Computed values

## In-Ga-Zn oxide (amorphous, 5:1:6 metal atomic ratio), O atom (neighbours Zn at 1.91 Å (which has 5 O), Zn at 1.93 Å (5 O), Zn at 1.95 Å (5 O), Ga at 2.08 Å (5 O); 3.65 Å from the defect) at an O vacancy holding one H (charge +1; as H on metal; the missing O was bonded to 2 In and 2 Zn; nearest metals Zn at 2.0 Å, In at 2.1 Å, In at 2.1 Å, Ga at 3.7 Å and Ga at 3.7 Å)
HSE06 on r2SCAN geometries results
remark: such values missed their lab check; a learned potential made the glass; includes a lasting rearrangement of the glass
quadrupole coupling C_Q of ¹⁷O: -2.57 MHz
field-gradient asymmetry η: 0.47

## α-cristobalite SiO2(101) with 4.9 single silanols per nm², band of the symmetric Al-C stretch of CH3 bonded to Al (one mode per cell) at the reacting site after the step Hf-O-H* + AlMe3 → Hf-O-AlMe2* + CH4 (earlier: HfCl4 binds at O-H and loses Cl as HCl, then H2O replaces the grafted group's Cl with OH, releasing HCl (three times)), 1.6 nm² cell
DFT (PBEsol) results
remark: not checked against measurements; the product may have lower forms
infrared intensity (per cell, field normal to the surface): 4.6 km/mol

## GaN(0001) with three Cl for every four top Ga atoms, ligand transfer Cl* + Hhfac → hfac* + HCl, which hands hfac to a top Ga atom (originally bonded to 3 N and 2 Cl), 1.05 nm² cell
r2SCAN+rVV10 results
remark: the polar slab has an unscreened field
O-Ga distance at the transition state (a bond that the reaction forms): 1.99 Å
H-Cl distance at the transition state (a bond that the reaction forms): 1.32 Å
H-O distance at the transition state (a bond that the reaction breaks): 1.98 Å
lower bound on the transition state's imaginary frequency: 349 cm-1

## Sb4/Pt(111), lowest form found, unreacted with the surface
r2SCAN+rVV10 results
remark: this method missed its lab check; a larger cell may hold a lower, longer shape; the program warned about an electronic state
binding energy per atom against isolated adatoms (positive if bound): -0.43 eV
energy to detach one atom as an isolated adatom: -0.73 eV
binding energy per atom against free atoms (positive if bound): 4.61 eV
energy to split into adsorbed clusters of 2 and 2 atoms: -0.68 eV

## gaseous GaMe2(iBu), name: isobutyldimethylgallium
G0W0@ωB97X-D3(BJ)//ωB97X-D3(BJ) results
binding energy of occupied level 1 (counted from the highest, with levels of like energy grouped): 9.2 eV

## a-Ga-Zn-O (cation ratio Ga:Zn = 5:1), O atom (bonded to 2 Ga and 1 Zn; 3.84 Å from the defect) (the higher in coupling of 2 such) at interstitial H (charge +1; as a hydroxyl; nearest metals Ga at 2.4 Å, Ga at 2.5 Å, Ga at 2.9 Å, Ga at 3.0 Å and Ga at 3.0 Å)
r2SCAN meta-GGA results
remark: such values missed their lab check; a learned potential made the glass
quadrupole coupling C_Q of ¹⁷O: 5.65 MHz
field-gradient asymmetry η: 0.40

## splitting of the germanium model compound GeH2(GeH3)-GeH3 at the Ge-Ge bond by the OH⁻ anion in water, 6 further explicit waters, etchant at 1 mol/L, direct path with no adduct
B3LYP-D4/C-PCM results
remark: this method missed its lab check; ωB97M-V's barriers for Ge and SiGe are far above those from measured etch rates
Gibbs energy rise at 25 °C (between the two points that set ωB97M-V's barrier): 112.2 kJ/mol

## SiH3CH3 adsorbed on the Ni/Si-terminated (111) surface of NiSi precovered with 1.9 Me-amd per nm², 1.54 nm² cell, Me-amd: N,N'-dimethylacetamidinate
rev-vdW-DF2 results
remark: this method missed its lab check on clean surfaces
adsorption energy (negative if bound): -0.38 eV